- otherwise hydrogen-covered silicon (110) surface, reaction AsH3(g) → AsH2* + H* (dissociative adsorption) at two top atoms that surface each other across a trough (bare Si and bare Si), slab model with a 1.25 nm² lateral cell: r2SCAN+rVV10 length of the newly formed As-Si bond in the product 2.40 Å, length of the newly formed H-Si bond in the product 1.49 Å